DFT results

IrPdCuGa [F-43m], Cd substituting for Ga, 1 in 8 / HSEsol / density of states within about 0.4 eV of the Fermi level: 0.299 states/eV per atom
ZrLi₂K₂Te₄ [C2], Sb-on-Zr substitution, substituted fraction x = 1/4 / hybrid DFT (HSE06) / calculated widest gap near the Fermi level: 1.130 eV / calculated gap between filled and empty levels: 0.621 eV / net spin moment of the cell: 1 μB / largest spin moment on one atom: 0.121 μB
Cu₂MgSbS₄ [I4̄2m], neutral vacancy on the Cu sublattice, relative to the pure elements, supercell of 32 atoms / DFT (r2SCAN) / defect formation energy: 0.53 eV
PdNi₃ZrHf₂As₄ [Cm] / hybrid DFT (HSE06) / volume: 17.8 Å³ per atom